Task: estimate the harmonic transition-state theory on optB88-vdW//rev-vdW-DF2 result for the reaction Ru(CH2CHCHCH2)(PhEt)* → Ru(cyclo[C(CHCH3)CHCHCHCHCH])(CH2CHCHCH2)* + H* on Ru(0001) precovered with 1.3 PhEt per nm² (1.59 nm² cell, PhEt: ethylbenzene) (remark: the same calculation in rev-vdW-DF2 missed its lab check on clean surfaces' barriers; may be too fast, as any rise to the separated fragments isn't counted).
Answer: log10 of the forward rate constant in s⁻¹ (200 °C) 8.9, log10 of the forward rate constant in s⁻¹ (300 °C) 9.6, log10 of the forward rate constant in s⁻¹ (400 °C) 10.1 and log10 of the reaction probability per collision from the gas (300 °C, if the layer doesn't block it) 0.0

Q: What does DFT-HSE06 give for interstitial Al (Al_{i}) in cubic diamond (C)?
A: The distance from the Al atom to its nearest neighbour, C (charge +3) is 1.72 Å, the distance from the Al atom to its nearest neighbour, C (charge +2) is 1.70 Å, the distance from the Al atom to its nearest neighbour, C (charge +1) is 1.73 Å, the distance from the Al atom to its nearest neighbour, C (charge 0) is 1.82 Å, the distance from the Al atom to its nearest neighbour, C (charge -1) is 1.76 Å and the distance from the Al atom to its nearest neighbour, C (charge -2) is 1.78 Å.

Q: What does r²SCAN-D4//ωB97X-D3(BJ) give for the gas-phase dissociation WF6(NHMe2) → WF5(NHMe2) + F (remark: not checked against measurements)?
A: The bond dissociation energy at 0 K is 4.35 eV.

Task: estimate the HSE06 on r²SCAN+rVV10 geometries result for antipolar o-HfO2 (Pbca) with Si substituted at 6.25% of the cation sites (clamped to the polar phase's (111) plane at 0% biaxial strain, in its own lowest orientation, one quasi-random Hf30Si2O64 cell) (remark: not checked against measurements).
Answer: highest filled level relative to the polar Pca21 film's (aligned at the anions) 0.16 eV and lowest empty level relative to the polar Pca21 film's (aligned at the anions) -0.41 eV

Task: estimate the r²SCAN+rVV10 result for one Cl2 molecule in sp²-bonded amorphous phase of BN (at one cell's lowest site, centred 3.02 Å from the nearest atom of the undisturbed glass, closest contact Cl to N 2.34 Å) (remark: not checked against measurements; the glass is a bond-switching model; for the intact gas, which may also react with the glass).
Answer: solution energy (from the free gas, negative if bound) -0.78 eV and zero-point correction to the solution energy 0.03 eV

Task: estimate the DFT-r2SCAN result for a N–N defect pair (NO–NO) in β-Ga2O3 in C2/m, no. 12 (charge 0, on the O site with 3 Ga at 1.84 to 1.94 Å) (remark: such values missed their lab check, which had only other elements).
Answer: initial-state Ga 2p binding-energy shift from the perfect crystal (mean over 4 atoms 2.3 Å from the defect's centre) 0.08 eV, initial-state Ga 2p binding-energy shift from the perfect crystal (mean over 2 atoms 2.4 Å from the defect's centre) 0.03 eV and initial-state Ga 2p binding-energy shift from the perfect crystal (one atom 4.4 Å from the defect's centre) -0.10 eV

Q: What does B2GP-PLYP-D3(BJ)//ωB97X-D3(BJ) give for the gas-phase dissociative electron attachment e⁻ + As(OEt) → As + OEt⁻ (remark: not checked against measurements)?
A: The thermochemical threshold energy at 0 K is 1.14 eV.

Q: What does ωB97M-V//ωB97X-D3(BJ) give for the unimolecular dissociation pathway CF3OO⁻ → O2⁻ + CF3 in vacuum (parent molecule: trifluoromethylperoxyl radical) (remark: not checked against measurements)?
A: The dissociation energy at 0 K is 3.74 eV.

Q: What does DD-PBE0 give for N_O in amorphous In-Ga-Zn-O (In:Ga:Zn = 5:1:6) (at an O site originally bonded to Zn at 1.91 Å, Zn at 1.93 Å, Zn at 1.94 Å, Zn at 1.98 Å) (remark: a learned potential made the glass; not checked against measurements, and a related check on crystals missed; a single hole may be bound too weakly; one site in one model)?
A: The effective correlation energy U is 0.33 eV.

Q: What does PBE0-D3(BJ)//ωB97X-D3(BJ) give for the gas-phase electron-impact dissociative ionization SiF2Br + e⁻ → Br⁺ + SiF2 + 2e⁻ (remark: not checked against measurements)?
A: The thermochemical threshold energy at 0 K is 13.87 eV.

Q: What does harmonic transition-state theory on optB88-vdW//rev-vdW-DF2 give for the splitting of surface-bound Si3H8 into surface-bound SiH3SiHSiH3 and one hydrogen adatom on the silicon/titanium-terminated (131) face of C54 TiSi2 (a-axis shortest, c-axis longest) (remark: the same calculation in rev-vdW-DF2 missed its lab check on barriers; it probably has a faster way to split)?
A: The log10 of the forward rate constant in s⁻¹ (200 °C) is 12.2, the log10 of the forward rate constant in s⁻¹ (300 °C) is 12.4, the log10 of the forward rate constant in s⁻¹ (400 °C) is 12.6, the log10 of the backward rate constant in s⁻¹ (300 °C, per site at unit coverages) is 6.6 and the log10 of the reaction probability per collision from the gas (300 °C) is 0.0.

Q: What does DFT-r2SCAN give for AlN in P63mc, no. 186 (wurtzite structure, in shear on (10-11) along [-12-10], other stresses relaxed)?
A: The distance between the Al-N neighbours that the load stretches most (at 17.5% shear strain) is 1.941 Å, the distance between the Al-N neighbours that the load stretches most (at 21% shear strain) is 1.952 Å, the distance between the Al-N neighbours that the load stretches most (at 24.5% shear strain) is 1.959 Å, the distance between the Al-N neighbours that the load stretches most (at 26.2% shear strain) is 1.961 Å and the distance between the Al-N neighbours that the load stretches most (at 28% shear strain) is 1.957 Å.